- K4AgCl5 in I4, (100) surface, 14.3 Å film: PBEsol+D3(BJ) (remark: doubtful: it includes the strain energy of another functional's geometry) surface energy per unit area 0.39 J/m²
- (110) Cr₄V₅ surface in I4/mmm, t_film = 12.3 Å: r²SCAN surface energy per unit area 3.01 J/m²
- (112̄0) Sc₂SbTe surface in R3̄m, t_film = 8.2 Å: HSE (remark: doubtful: it includes the strain energy of another functional's geometry) surface energy per unit area 0.90 J/m²
- (112̄0) ZnCdMg₂Se₄ surface in P3m1, t_film = 4.2 Å: r²SCAN+D3(BJ)-ATM (remark: doubtful: it includes the strain energy of another functional's geometry) surface energy per unit area 0.45 J/m²